orthorhombic ZrNbP(001) [Pnma], d_slab = 8.2 Å
functional: DFT (PBEsol)
E_surf: 2.29 J/m2

W2Mo2Se3STe4, free-standing 2D crystal
functional: DFT (r2SCAN)
ΔHf: -0.41 eV atom⁻¹

CsCl-type MgAu, neutral Au-on-Mg antisite (Au_Mg), 32-site supercell
functional: DFT (PBE)
DOS near EF (about ±0.4 eV): 0.278 states/eV per atom

PdNiSi2 [Pmn21], (010) surface, 10.7 Å film
functional: DFT (PBEsol)
E_surf: 1.93 J/m2

monoclinic Ga3Al2As4P [Cm]
functional: DFT (LDA)
theoretical density: 4.535 g/cm^3
average nearest-neighbor distance ⟨dNN⟩: 2.399 Å
unit-cell parameter a: 13.09 Å
cell parameter along the b axis: 3.948 Å
unit-cell parameter c: 9.668 Å
lattice parameter β (conventional cell): 119.5 deg

tetragonal HfTiO4 [I-4m2]
functional: DFT (r2SCAN)
remark: doubtful
hole effective mass (harmonic mean over directions): 2.525 m₀

monoclinic SiGeC2 [Cm]
functional: DFT (PBEsol)
relative permittivity εr (electronic contribution, averaged over directions): 7.619
mean long-wavelength refractive index: 2.760

In2GaAs3, (11-20) film, about 11 Å thick ({110} on the underlying cubic axes), with Sb for the outermost As
functional: r2SCAN+D4
electron affinity (EA): 4.03 eV

wurtzite ZnSe, As substitutional on Se (As_Se), dopant: As, 5.56%
functional: AM05
computed maximum gap around the Fermi energy: 1.442 eV
computed electronic gap between occupied and empty levels: 0.000 eV
lab value: undoped ZnSe (wurtzite, P63mc): band gap = 2.8 eV

orthorhombic NbWMo2 [Cmm2], neutral W vacancy defect (Vac_W), 36-site supercell
functional: DFT (PBE)
average outward movement of the atoms coordinating the defect site: -0.017 Å
maximum host-atom displacement Δr_max: 0.054 Å

cubic CsTlI3 [Pm-3m]
functional: DFT (PBE)
cell volume per atom: 49.6 Å³ per atom

monoclinic Mg5AlIn [C2/m]
functional: DFT (PBE)
cell volume per atom: 22.4 Å³ per atom

monoclinic InSn(010) [C2/m], d_slab = 5.1 Å
functional: DFT (PBEsol)
E_surf: 0.48 J/m2

tetragonal FeYAsS [P4/nmm]
functional: SevenNet-l3i5 (machine-learned potential)
remark: doubtful: it relaxed to a cell whose proportions differ from the given one's by over 8%
ΔHf: -0.65 eV atom⁻¹

Sr2PdO3 [Immm], (010) surface, 4.0 Å film
functional: DFT (PBEsol)
E_vac − E_VBM: 3.40 eV

AlCl3, free-standing 2D crystal
functional: DFT (PBE)
E_vac − E_VBM: 7.96 eV